Compound & Space group & Functional & Remark & E$_{mix}$ (ref. KReF$_6$ and KMnF$_6$, both R$\bar{3}$m) [meV atom⁻¹] \\
\hline
potassium manganese rhenium fluoride (K$_2$MnReF$_{12}$) & #166 & MS-PBEl & doubtful: it includes the strain energy of another functional's geometry & -91.33 \\